Calculated properties

* trigonal CsTiO₆Cl (space group P312): r2SCAN+D3(BJ)-ATM (remark: without LO-TO splitting) highest optical phonon frequency at Γ 770 cm⁻¹
* rhombohedral titanium ditelluride (TiTe₂) (space group R3m): LDA (remark: without LO-TO splitting) highest optical phonon frequency at Γ 274 cm⁻¹
* orthorhombic Ta-Cu-Au compound Ta₄CuAu₂ (space group Cmmm): PET-OMat-S (machine-learned potential) lowest ω_opt(Γ) (< 0 if imaginary) 49.90 cm⁻¹
* Zr2RuIn (space group P4/mmm), at 8 GPa: r²SCAN lattice parameter a 3.126 Å, cell parameter along the c axis 7.700 Å, density ρ 8.793 g/cm³, mean NN distance 2.850 Å, smallest first-neighbour distance of ruthenium 2.761 Å, longest Ru–neighbour distance in the first coordination sphere 2.761 Å
* orthorhombic Mo-Pt-Ag compound Mo₂Pt₃Ag₃ (space group Amm2): PBEsol density of states within about 0.2 eV of the Fermi energy 1.114 states/eV per atom, isotropic shear modulus μ (Hill approximation) 56.20 GPa, E_VRH 154.5 GPa, polycrystalline Poisson's ratio ν (Hill average) 0.375, longitudinal sound speed in the polycrystalline material 4.376 km s⁻¹, transverse acoustic velocity v_T in polycrystalline form 1.959 km s⁻¹
* rhombohedral CdHg₄Zn₃Se₈ (cadmium mercury zinc selenide) (space group R3m): r2SCAN+D3(BJ) (remark: doubtful: it includes the strain energy of another functional's geometry) heat of formation -0.49 eV/atom
* tetragonal Ti-Ag-In compound TiAg₂In (space group P4mm): LDA density of states within about 0.2 eV of the Fermi energy 0.743 states/eV per atom, mean Fermi speed 3.523 10⁵ m/s
* TiMo2CN2 (space group P3m1): r2SCAN+rVV10 heat of formation -0.78 eV/atom
* orthorhombic Ta₃As₅ (tantalum arsenide) (space group Cmcm): optB88-vdW heat of formation -0.10 eV/atom
* monoclinic Ba₂Pb₃SnS₆ (barium lead tin sulfide) (space group C2): HSE06 highest Gamma-point phonon wavenumber of the calculated cell 243.2 cm⁻¹
* tetragonal MgCd₄O₅ (magnesium cadmium oxide) (space group I4̄): PBEsol (remark: without LO-TO splitting) highest optical phonon frequency at Γ 506 cm⁻¹
* monoclinic InScGaY₂N₅ (space group Cm): PBEsol lowest ω_opt(Γ) (< 0 if imaginary) 75.44 cm⁻¹, direction-averaged optical dielectric constant 6.879, n_∞ (orientational average) 2.623
* tetragonal Ba₂IrO₄ (barium iridium oxide) (space group I4/mmm), +2.4% shear strain between [100] and [001]: rMS-RPBEl density of states within about 0.2 eV of the Fermi energy 0.550 states/eV per atom, strain energy per atom 1.160 meV per atom, τ_shear 1.008 GPa
* beta-krypton difluoride, at 2 GPa: r2SCAN+rVV10 (remark: without LO-TO splitting) highest optical phonon frequency at Γ 531 cm⁻¹
* tetragonal Rb₂Ca₂SbBi (space group P4mm), +3% uniaxial strain along [100]: r²SCAN static dielectric constant κ 11.5
* KAuS2 (space group Pmmm): PBE0 calculated band gap 1.94 eV
* monoclinic Cd₄SSe₂Te (space group C2/m): r²SCAN volume per atom 23.7 Å³ per atom
* KAsF6 (space group R-3), +3% uniaxial strain along [0001], other dimensions held: r²SCAN mean NN distance 1.881 Å, smallest first-neighbour distance of fluorine 1.741 Å, longest F–neighbour distance in the first coordination sphere 1.741 Å
* cubic Ag-Cd compound Ag₃Cd (space group Pm3̄m): HSE06 volume per atom 18.4 Å³ per atom
* cubic AgCuSb (silver copper antimonide) (space group F4̄3m), -1.5% biaxial strain in the (001) plane: LAK density of states within about 0.2 eV of the Fermi energy 0.368 states/eV per atom, mean Fermi speed 9.212 10⁵ m/s, strain energy per atom 1.578 meV per atom, average in-plane stress (tensile positive) -0.876 GPa
* tetragonal CdZn₃Te₄ (cadmium zinc telluride) (space group P4̄m2), +1.6% biaxial strain in the (001) plane: r2SCAN+D3(BJ) direction-averaged optical dielectric constant 7.836, n_∞ (orientational average) 2.799
* tetragonal CaHgC₄N₄S₄ (space group I4̄): r²SCAN (remark: without LO-TO splitting) highest optical phonon frequency at Γ 2167 cm⁻¹
* orthorhombic CsAuHgTe₂ (cesium gold mercury telluride) (space group Cmme): optB88-vdW hole conductivity effective mass (directional harmonic mean) 0.483 m0
* tetragonal Rh-Cu compound RhCu (space group P4/nmm): LDA calculated band gap 0.00 eV